Q: What does LAK on r²SCAN geometries give for an In atom (neighbours O at 2.16, 2.19, 2.20, 2.21 and 2.24 Å; H at 1.89 Å; nearest metal Ga at 3.09 Å; 1.89 Å from the defect) at interstitial H (charge -1; as H on metal; nearest metals In at 1.9 Å, In at 2.0 Å, Ga at 2.7 Å, Ga at 2.8 Å and Zn at 3.0 Å) in amorphous InGaZnO4 (cooled at 3 K/ps) (remark: such values missed their lab check, which had only other elements; a learned potential made the glass; usually not the lowest form at this charge)?
A: The quadrupole coupling C_Q of ¹¹⁵In is -193 MHz and the field-gradient asymmetry η is 0.56.